crystal  symmetry  theory  result
La6PSe3S2  #12  r2SCAN+rVV10  partial DOS of La 5d states at EF per eV and La atom 0.70; partial DOS of La 4f states at EF per eV and La atom 0.15; partial DOS of P 3p states at EF per eV and P atom 0.065; partial DOS of Se 4p states at EF per eV and Se atom 0.067; partial DOS of S 3p states at EF per eV and S atom 0.044
ordered NiSn0.5Ge0.5  #57  r2SCAN  partial DOS of Ni 3d states at EF per eV and Ni atom 0.53; partial DOS of Sn 5s states at EF per eV and Sn atom 0.074; partial DOS of Sn 5p states at EF per eV and Sn atom 0.31; partial DOS of Ge 4s states at EF per eV and Ge atom 0.043; partial DOS of Ge 4p states at EF per eV and Ge atom 0.37
La5Sb2AsN  P4/mmm  r2SCAN+rVV10  partial DOS of La 5d states at EF per eV and La atom 1.07; partial DOS of La 4f states at EF per eV and La atom 0.096; partial DOS of Sb 5s states at EF per eV and Sb atom 0.005; partial DOS of Sb 5p states at EF per eV and Sb atom 0.061; partial DOS of As 4s states at EF per eV and As atom 0.001; partial DOS of As 4p states at EF per eV and As atom 0.060
CsAuAmSe3  #63  r2SCAN+rVV10  partial DOS of Au 5d states at EF per eV and Au atom 0.19; partial DOS of Am 6d states at EF per eV and Am atom 0.070; partial DOS of Am 5f states at EF per eV and Am atom 1.02; partial DOS of Se 4p states at EF per eV and Se atom 0.32